Simulation summary

Crystal; System; Theory; Remark; Oxygen-17 quadrupolar coupling C_Q [MHz]
low-density amorphous InGaZnO₄ (5.53 g/cm³); "O atom (bonded to 2 Ga and 1 Zn; 2.82 Å from the defect) at an O vacancy holding one H (charge -1; as H on metal; the missing O was bonded to 1 In, 1 Ga and 1 Zn; nearest metals Ga at 1.8 Å, Zn at 1.9 Å, In at 2.6 Å, Ga at 2.8 Å and Ga at 3.4 Å)"; LAK on r2SCAN geometries; "such values missed their lab check; a learned potential made the glass; metals trap two of the electrons, and in HSE06 such forms are almost never as stable as charge +1"; 5.26